* Be1 S1 Se2 Te1 Zn3 (No. 8): PET-MAD-S 1.6 (machine-learned potential) lowest zone-center optical phonon frequency (negative if imaginary) 73.34 cm^-1
* Pb2Zn2S3Te (R3m), on the lattice of Cd2Zn2S3Te: DFT-PBEsol lowest zone-center optical phonon frequency (negative if imaginary) -48.30 cm^-1
* aluminum diboride (AlB2) (No. 191), +1.2% uniaxial strain along [11-20]: DFT-r2SCAN lowest zone-center optical phonon frequency (negative if imaginary) 285.9 cm^-1
* rutile NbO2 (P42/mnm), on the lattice of MoO2: DFT-r2SCAN lowest zone-center optical phonon frequency (negative if imaginary) 29.83 cm^-1